DFT results

| Compound | Space group | Theory | Remark | Energy of mixing from Cs2HgBr and Cs2CdBr in the Cmcm structure [meV/atom] |
|---|---|---|---|---|
| orthorhombic Cs$_4$CdHgBr$_2$ | Amm2 | AM05 | doubtful: it includes the strain energy of another functional's geometry | -1.681 |